Q: What does r2SCAN give for Zn2Ga (#62)?
A: The bare intraband plasma frequency ħω_p is 8.77 eV, the lowest unscreened intraband plasma energy over electric-field directions is 6.21 eV, the lowest bulk plasmon energy is 12.80 eV, the solar energy absorption of an opaque layer is 23 %, the T_vis of a 10 nm film is 8 % and the bandwidth of hyperbolic dispersion is 0.11 eV.

Q: What does r2SCAN give for Ba2Pd12Si7 (#174)?
A: The bare intraband plasma frequency ħω_p is 2.53 eV, the lowest unscreened intraband plasma energy over electric-field directions is 2.09 eV, the lowest bulk plasmon energy is 15.47 eV, the −Re(ε)/Im(ε) at a wavelength of 633 nm is 0.38, the solar energy absorption of an opaque layer is 40 % and the T_vis of a 10 nm film is 31 %.

Q: What does r2SCAN give for Y2AuZn3 (#69)?
A: The bare intraband plasma frequency ħω_p is 4.65 eV, the lowest unscreened intraband plasma energy over electric-field directions is 4.30 eV, the lowest bulk plasmon energy is 12.90 eV, the −Re(ε)/Im(ε) at a wavelength of 633 nm is 0.78, the solar energy absorption of an opaque layer is 35 % and the T_vis of a 10 nm film is 43 %.

Task: estimate the r2SCAN result for NbNi4Pd (F-43m).
Answer: bare intraband plasma frequency ħω_p 3.22 eV, lowest bulk plasmon energy 9.39 eV, −Re(ε)/Im(ε) at a wavelength of 633 nm 0.25, solar energy absorption of an opaque layer 34 %, T_vis of a 10 nm film 15 % and average interband contribution to Im(ε) in the 800–2500 nm range 67